DFT results

formula; space group; system; functional; remark; result
Al₂Pd; Fm3̄m; (110) surface plane, 6.2 Å slab; PBEsol; -; vacuum work function 4.5 eV
Cu₃Ag₂Co; P3̄m1; -; PBEsol; without LO-TO splitting; maximum zone-center phonon frequency (no LO-TO splitting) 267 cm^-1
Co₂MnScC; P4/mmm; -; PBEsol+DMFT; -; "long-time d-shell moment in the paramagnet (maximum over sites) 1.288 μB; largest instantaneous d-electron local moment 2.199 μB; QP mass enhancement 2.334"
Co₃MoSi₅; P3m1; -; PBEsol; -; enthalpy of formation -0.5 eV/atom
Al2BP2As; I-4m2; -; r²SCAN; -; enthalpy of formation -0.4 eV/atom
Sr₂SiGeH₁₂; R3̄m; -; SCAN; -; enthalpy of formation -0.2 eV/atom
TlBeSbCl₆; P3; 2D slab, 2 layers thick; rev-vdW-DF2; doubtful; ionisation energy 4.4 eV
Al₄Cu; R3̄m; (112̄0) surface plane, 11.2 Å slab; r2SCAN+D3(BJ); -; mean density of states in a window of roughly ±0.2 eV centred on EF 0.376 states/eV per atom
Pb2CdSSe2; I4mm; (110) surface, 11.9 Å film; HSE06; -; computed Eg (direct) 1.834 eV
SnGeTe3; -; In substituting for Ge in a sheet, 1 in 6; r²SCAN; -; "cell parameter a 7.209 angstrom; geometric thickness (center to center of the outermost atoms) 4.044 angstrom; average distance from the impurity site to the 4 nearest atoms 2.720 angstrom; per-atom area change ΔA/A0 0.737 %"
Au₂PdTi; Pmmn; (100) surface plane, 4.7 Å slab; PBEsol; -; vacuum work function 5.0 eV
hexagonal LaH₃O₃; P6₃/m; (0001) surface plane, 5.7 Å slab; HSE06; -; ionisation energy 6.5 eV